First-principles data

Task: estimate the transition-state theory on optB88-vdW//r2SCAN+rVV10 result for the reaction Hf(OtBu)4 → C16H35HfO4* + H* (by C-H scission; Hf(OtBu)4 = tetrakis(tert-butoxo)hafnium) at a full inhibitor layer of butanethiol (bound by BuSH → C4H9S* + ½ H2; 6.1 per nm²), less one molecule per cell, on clean Cu(111) (1.48 nm² cell, gas at 10 Pa) (remark: not checked against measurements; a surface atom is drawn up, over an unknown barrier; an unconfirmed saddle; assumes that the H is carried off; with estimated vibrations).
Answer: base-10 logarithm of the per-site net rate in s⁻¹ at 150 °C, assuming no competing reactions -18.2, base-10 logarithm of the per-site net rate in s⁻¹ at 250 °C, assuming no competing reactions -15.8 and base-10 logarithm of the per-site net rate in s⁻¹ at 350 °C, assuming no competing reactions -14.1

Q: What does LAK on r2SCAN geometries give for an In atom (bonded to 6 O; 3.06 Å from the defect) at interstitial H (charge -1; as a hydroxyl; nearest metals Zn at 2.3 Å, Zn at 2.4 Å, In at 2.7 Å, In at 2.7 Å and In at 3.1 Å) in amorphous In-Ga-Zn-O (In:Ga:Zn = 5:1:6) (remark: such values missed their lab check, which had only other elements; a learned potential made the glass; metals trap two of the electrons, and in HSE06 such forms are almost never as stable as charge +1; includes a lasting rearrangement of the glass)?
A: The C_Q (e²qQ/h) of ¹¹⁵In is -198 MHz.

Task: estimate the one-shot HSE06 on r2SCAN+rVV10 orbitals and geometries result for a T-phase (P42/nmc) HfO₂ (001) film with 4 layers of metal ions and vacuum on both sides (indexed on a 3.6 × 3.6 × 5.2 Å cell, bare) (remark: not checked against measurements; it may have no barrier to the lower form; only metastable; the k-mesh can miss a band edge).
Answer: EA (bulk band edge, mean of both faces) 2.55 eV

Q: What does RPBE on rescaled r2SCAN geometries give for decohesion between adjacent (110) planes in NbAl₃ (I4/mmm) (D022 structure, cut between atomic planes 1.35 Å apart, with Al outermost on one side and Nb and Al on the other) (remark: not checked against measurements; may be of another magnetic state)?
A: The work of cleavage into two relaxed (1×1) surfaces is 3.32 J m⁻², the ideal work of separation W_sep to create two unrelaxed surfaces is 3.91 J m⁻² and the rigid-block cohesive strength estimated at the separation of maximum traction in r2SCAN is 27.9 GPa.

Q: What does harmonic transition-state theory on RPBE//rev-vdW-DF2 give for the reaction Al(CH₃)₃Cl* + CoCl* → Al(CH₃)₂Cl* + Co(CH₃)Cl* on the Al/Co-terminated CoAl(110) surface (remark: the program warned about an electronic state; the path may rise further; only an estimate, as no saddle converged)?
A: The lg(kf/s⁻¹) at 200 °C, site-normalised, unit coverages is 0.8, the lg(kf/s⁻¹) at 300 °C, site-normalised, unit coverages is 2.7, the lg(kf/s⁻¹) at 400 °C, site-normalised, unit coverages is 4.1 and the base-10 logarithm of the per-site reverse rate constant in s⁻¹ at 300 °C and unit coverages is 4.0.

Q: What does r2SCAN + transition-state theory with a kT/h prefactor give for N_2O≡Si dangling bond near the Si(001)/Si₂N₂O interface (3.5 Å into the amorphous Si2N2O from interface 1, total charge 0, reaction: Si-H + H′2 → Si-H′ + HH′) (remark: one path at one site in one model; not checked against measurements)?
A: The log10(kf/s⁻¹) with zero-point energy correction at 125 °C is -11.0, the log10(kf/s⁻¹) with zero-point energy correction at 400 °C is -1.0, the log10 kr (s⁻¹, ZPE-corrected, T = 125 °C) is -19.4 and the log10 kr (s⁻¹, ZPE-corrected, T = 400 °C) is -6.0.

Q: What does r2SCAN+rVV10 give for antipolar orthorhombic Pbca HfO₂ with a strontium cation fraction of 3.12% and a compensating oxygen-vacancy concentration of 1.56% of O sites (clamped to the polar phase's (001) plane at +1% biaxial strain, in its own lowest orientation, one quasi-random Hf31SrO63 cell)?
A: The cell volume per cation is 33.40 Å³ and the mean of the two in-plane normal stresses (positive in tension) is 2.3 GPa.

Task: estimate the PBE0-D3(BJ)//ωB97X-D3(BJ) result for the gas-phase dissociative ionization e⁻ + TiCp → Ti⁺ + Cp + 2 e⁻ (remark: not checked against measurements; a ground state's spin is unsure).
Answer: thermochemical threshold at 0 K 10.20 eV

Q: What does harmonic transition-state theory on rev-vdW-DF2 give for the surface reaction C₂H₅* + O* ⟶ C₂H₄* + OH* on the Ru(10-11) slab (remark: this method missed its lab check on barriers; a lower path, on which other bonds change too, may exist)?
A: The lg(kf/s⁻¹) at 200 °C, site-normalised, unit coverages is 1.6, the lg(kf/s⁻¹) at 300 °C, site-normalised, unit coverages is 3.5, the lg(kf/s⁻¹) at 400 °C, site-normalised, unit coverages is 4.9 and the base-10 logarithm of the per-site reverse rate constant in s⁻¹ at 300 °C and unit coverages is 4.5.

Task: estimate the binary-encounter-Bethe (BEB) theory on Hartree-Fock orbitals with an ωB97M-V threshold result for gaseous BH2Et (name: ethylborane) (remark: not checked against measurements).
Answer: 100 eV total electron ionisation (EI) cross-section 7.96 Å², 200 eV total electron ionisation (EI) cross-section 6.22 Å², 500 eV total electron ionisation (EI) cross-section 3.60 Å² and 1000 eV total electron ionisation (EI) cross-section 2.17 Å²

Task: estimate the PBE0-D3(BJ)//ωB97X-D3(BJ) result for electron-impact cracking of NCl₂Br gas to NClBr⁺ + Cl + 2e⁻ (remark: not checked against measurements).
Answer: thermochemical threshold at 0 K 11.29 eV

Task: estimate the r²SCAN result for an O atom (bonded to 3 In and 1 Zn at 2.11 to 2.56 Å) in amorphous In-Ga-Zn-O (In:Ga:Zn = 3:1:2) (defect-free, quenched sample 4) (remark: such values missed their lab check; a learned potential made the glass).
Answer: ¹⁷O NMR quadrupolar coupling parameter C_Q 3.86 MHz and quadrupolar asymmetry 0.64